Al6LaSmTh [R3m, #160] was studied in r²SCAN, where its formation energy equals -0.50 eV/atom. Within HSE06, CaSiSr [Pnma, #62] is found to have a theoretical least direct gap of 0.86 eV. Within r²SCAN, BaInLuO4 [Pnma, #62] is found to have a density of 8.04 g/cm³, an energy above competing phases of 6 meV/atom and a cohesive energy of 5.74 eV/atom. ilmenite-type AgO3Sb was studied in r²SCAN, where its magnetic moment equals 0.00 μB/atom. Within Quantum ESPRESSO (PBE, equivalent core), the −1%-strained H3CO–Si(O)(O)–Si–F dimer configuration is found to have a Si 2p shift of the right atom of 1.25 eV. Within PBE+U, Pd(100)|NiO|MgO at +2% strain is found to have a work function of 3.34 eV, an ordering energy of 75.6 meV and a work of separation of 0.813 J/m². Within VASP (PBE, rigid bands), CH3|Si1Ge1|H at −1.5% strain with 16×10¹² electrons per cm² is found to have a gate voltage of 3.37 V and a capacitance-equivalent thickness of 1.64 nm. Within our DFT code (PBE-D3), TON-type SiGeO4 with 9 CF2 bridges is found to have a refractive index of 1.613, a static permittivity of 4.44 and a density of 2.70 g/cm³. Within r²SCAN, a CF2Sc2(0001) slab [P-3m1, #164] is found to have an ionization potential of 4.99 eV. SnS, doped with 10^18.8 cm⁻³ Na, grown at 300 °C with anion share 0.7 was studied in our DFT code (r2SCAN), where its log10 of the holes per cm³ equals 19.22, its acceptor level equals 0.00141 eV, its log10 of the solubility per cm³ equals 20.11 and its supersaturation equals -0.297 eV. NaTlBeF4 [I-4] was studied in DD-r2SCANH with spin-orbit coupling, where its excess of the least direct gap over the band gap by DD-r2SCANH equals 0.40 eV. Within r²SCAN, a LaRuSi3(100) slab [I4mm, #107] is found to have a surface energy of 1.35 J/m2. Al7N5 [P3m1, #156] was studied in r²SCAN, where its volume equals 11.9 Å³/atom. Within r²SCAN, AcPtIn [P-62m] is found to have a density of 11.54 g/cm³, an energy above competing phases of -33 meV/atom, a cohesive energy of 4.91 eV/atom and a states at Fermi level of 0.78 per eV per atom. an AlF6In(01-12) slab [R-3, #148] (against: InP) was studied in band alignment (HSE06, as a correction to r2SCAN), where its barrier for electrons from InP by HSE06 equals -0.52 eV, its barrier for holes from InP by HSE06 equals 6.91 eV and its limiting barrier from InP by HSE06 equals -0.52 eV. Al2SSe3Zn [R-3m, #166] was studied in HSE06, where its theoretical band gap equals 2.54 eV.